First-principles data

gaseous CH2Ph, name: benzyl radical by binary-encounter-Bethe (BEB) theory on G0W0 levels//ωB97X-D3(BJ) (remark: not checked against measurements) -> incident electron energy at maximum ionization cross section 71 eV
gaseous InCl3(AsH3), name: (arsine)trichloroindium by binary-encounter-Bethe (BEB) theory on G0W0 levels//ωB97X-D3(BJ) (remark: not checked against measurements) -> incident electron energy at maximum ionization cross section 68 eV
gaseous 1,4-C6H4F2, name: 1,4-difluorobenzene by binary-encounter-Bethe (BEB) theory on G0W0 levels//ωB97X-D3(BJ) (remark: not checked against measurements) -> incident electron energy at maximum ionization cross section 86 eV
gaseous BH(CO), name: carbonylhydridoboron by binary-encounter-Bethe (BEB) theory on G0W0 levels//ωB97X-D3(BJ) (remark: not checked against measurements) -> incident electron energy at maximum ionization cross section 80 eV
gaseous SiMe(SH), name: methyl(sulfanyl)silicon by binary-encounter-Bethe (BEB) theory on G0W0 levels//ωB97X-D3(BJ) (remark: not checked against measurements) -> incident electron energy at maximum ionization cross section 60 eV
gaseous GaH(OiPr), name: hydrido(isopropoxo)gallium by binary-encounter-Bethe (BEB) theory on G0W0 levels//ωB97X-D3(BJ) (remark: not checked against measurements) -> incident electron energy at maximum ionization cross section 76 eV
gaseous Mg(SiMe3)Cl, name: chloro(trimethylsilyl)magnesium by binary-encounter-Bethe (BEB) theory on G0W0 levels//ωB97X-D3(BJ) (remark: not checked against measurements) -> incident electron energy at maximum ionization cross section 63 eV
gaseous SnFBr2, name: dibromofluorotin by binary-encounter-Bethe (BEB) theory on G0W0 levels//ωB97X-D3(BJ) (remark: not checked against measurements) -> incident electron energy at maximum ionization cross section 66 eV
gaseous SiF4(NHMe2), name: (dimethylamine)tetrafluorosilicon by binary-encounter-Bethe (BEB) theory on G0W0 levels//ωB97X-D3(BJ) (remark: not checked against measurements) -> incident electron energy at maximum ionization cross section 98 eV
gaseous GeH2I, name: iodogermyl radical by binary-encounter-Bethe (BEB) theory on G0W0 levels//ωB97X-D3(BJ) (remark: not checked against measurements) -> incident electron energy at maximum ionization cross section 52 eV
gaseous B(OH)3, name: trihydroxyborane by binary-encounter-Bethe (BEB) theory on G0W0 levels//ωB97X-D3(BJ) (remark: not checked against measurements) -> incident electron energy at maximum ionization cross section 94 eV
gaseous Al(OH)(Me-amd)2, name: bis(N,N'-dimethylacetamidinato)(hydroxo)aluminium by binary-encounter-Bethe (BEB) theory on Hartree-Fock orbitals with an ωB97M-V threshold (remark: not checked against measurements) -> incident electron energy at maximum ionization cross section 78 eV
gaseous Al(SH), name: (sulfanyl)aluminium by binary-encounter-Bethe (BEB) theory on G0W0 levels//ωB97X-D3(BJ) (remark: not checked against measurements) -> incident electron energy at maximum ionization cross section 51 eV
gaseous CpH, name: cyclopentadiene by binary-encounter-Bethe (BEB) theory on G0W0 levels//ωB97X-D3(BJ) (remark: not checked against measurements) -> incident electron energy at maximum ionization cross section 72 eV
gaseous BMe2, name: dimethylboron by binary-encounter-Bethe (BEB) theory on G0W0 levels//ωB97X-D3(BJ) (remark: not checked against measurements) -> incident electron energy at maximum ionization cross section 68 eV
gaseous Ga(NEtMe)3, name: tris(ethylmethylamido)gallium by binary-encounter-Bethe (BEB) theory on G0W0 levels//ωB97X-D3(BJ) (remark: not checked against measurements) -> incident electron energy at maximum ionization cross section 74 eV
gaseous S(OMe)2, name: dimethoxosulfur by binary-encounter-Bethe (BEB) theory on G0W0 levels//ωB97X-D3(BJ) (remark: not checked against measurements) -> incident electron energy at maximum ionization cross section 79 eV
gaseous BH2(vinyl), name: vinylborane by binary-encounter-Bethe (BEB) theory on G0W0 levels//ωB97X-D3(BJ) (remark: not checked against measurements) -> incident electron energy at maximum ionization cross section 70 eV
gaseous AlMe2(CH2tBu), name: dimethyl(neopentyl)aluminium by binary-encounter-Bethe (BEB) theory on G0W0 levels//ωB97X-D3(BJ) (remark: not checked against measurements) -> incident electron energy at maximum ionization cross section 69 eV
gaseous GeCl(NMe2), name: chloro(dimethylamido)germanium by binary-encounter-Bethe (BEB) theory on G0W0 levels//ωB97X-D3(BJ) (remark: not checked against measurements) -> incident electron energy at maximum ionization cross section 68 eV
gaseous MgCpCl, name: chloro(cyclopentadienyl)magnesium by binary-encounter-Bethe (BEB) theory on G0W0 levels//ωB97X-D3(BJ) (remark: not checked against measurements) -> incident electron energy at maximum ionization cross section 68 eV
gaseous InMe(NH2), name: amido(methyl)indium by binary-encounter-Bethe (BEB) theory on G0W0 levels//ωB97X-D3(BJ) (remark: not checked against measurements) -> incident electron energy at maximum ionization cross section 72 eV
gaseous SiMe2(NEt2), name: (diethylamido)dimethylsilicon by binary-encounter-Bethe (BEB) theory on G0W0 levels//ωB97X-D3(BJ) (remark: not checked against measurements) -> incident electron energy at maximum ionization cross section 70 eV
gaseous BH(NMe2), name: (dimethylamido)hydridoboron by binary-encounter-Bethe (BEB) theory on G0W0 levels//ωB97X-D3(BJ) (remark: not checked against measurements) -> incident electron energy at maximum ionization cross section 72 eV
gaseous SnHI2, name: hydridodiiodotin by binary-encounter-Bethe (BEB) theory on G0W0 levels//ωB97X-D3(BJ) (remark: not checked against measurements) -> incident electron energy at maximum ionization cross section 51 eV
gaseous GeMe2Br, name: bromodimethylgermanium by binary-encounter-Bethe (BEB) theory on G0W0 levels//ωB97X-D3(BJ) (remark: not checked against measurements) -> incident electron energy at maximum ionization cross section 62 eV
gaseous AlH(NEt2), name: (diethylamido)hydridoaluminium by binary-encounter-Bethe (BEB) theory on G0W0 levels//ωB97X-D3(BJ) (remark: not checked against measurements) -> incident electron energy at maximum ionization cross section 68 eV
gaseous BiF5, name: bismuth pentafluoride by binary-encounter-Bethe (BEB) theory on G0W0 levels//ωB97X-D3(BJ) (remark: not checked against measurements) -> incident electron energy at maximum ionization cross section 112 eV
gaseous SbCl2(SH), name: dichloro(sulfanyl)antimony by binary-encounter-Bethe (BEB) theory on G0W0 levels//ωB97X-D3(BJ) (remark: not checked against measurements) -> incident electron energy at maximum ionization cross section 62 eV
gaseous In(OH)3, name: trihydroxoindium by binary-encounter-Bethe (BEB) theory on G0W0 levels//ωB97X-D3(BJ) (remark: not checked against measurements) -> incident electron energy at maximum ionization cross section 94 eV
gaseous SiF(SH), name: fluoro(sulfanyl)silicon by binary-encounter-Bethe (BEB) theory on G0W0 levels//ωB97X-D3(BJ) (remark: not checked against measurements) -> incident electron energy at maximum ionization cross section 69 eV
gaseous MgCl(NEtMe), name: chloro(ethylmethylamido)magnesium by binary-encounter-Bethe (BEB) theory on G0W0 levels//ωB97X-D3(BJ) (remark: not checked against measurements) -> incident electron energy at maximum ionization cross section 68 eV